DFT results

formula  case  functional  remark  IR intensity per cell with the field normal to the surface [km/mol]
(101) surface of α-cristobalite SiO2 with 4.9 Q³ silanols/nm²  band of the Si-O stretch of OH bonded to Si (mixed with the motion of the slab's own bonds; the higher in wavenumber of 2 such; one mode per cell) at the reacting site before the step O-HfCl3* + H2O → O-HfCl2(OH)* + HCl (earlier: HfCl4 binds at O-H and loses Cl as HCl), supercell cross-section 1.6 nm²  rev-vdW-DF2  not checked against measurements  1.5
Si(111) slab bearing a single chemisorbed OH on every top-layer atom  band of the antisymmetric deformation of CH3 bonded to Si (6 modes per cell) at the reacting site after the step O-H* + SiMe3(NMe2) → O-SiMe3* + HNMe2, supercell cross-section 1.2 nm²  r²SCAN+rVV10  not checked against measurements; an idealized termination; the product may have lower forms  10
(0001)-oriented α-Al2O3 with a hydroxylated surface (15.3 bridging OH sites/nm²)  band of the symmetric Al-C stretch of CH3 bonded to Al (3 modes per cell) at the reacting site after the step O-SiMe3* + Al2Me6 → O-Al2Me5* + SiMe4 (earlier: SiMe3(NMe2) binds at O-H and loses NMe2 as HNMe2), supercell cross-section 1.4 nm²  rev-vdW-DF2  not checked against measurements; the product may have lower forms; less sure, as it couples to atoms that were held  19
a-InGaZnO4 terminated by OH at an areal density of 6.9 nm⁻²  band of the O-H stretch of hydrogen-bonded OH bonded to Al, Ga and In (one mode per cell) at the reacting site after the step O-H* + O-AlMe2* → (O)2AlMe* + CH4 (earlier: AlMe3 monomer binds at O-H and loses Me as CH4), supercell cross-section 1.2 nm²  rev-vdW-DF2  not checked against measurements; one small patch, and a learned potential made the glass; the product may have lower forms  0.0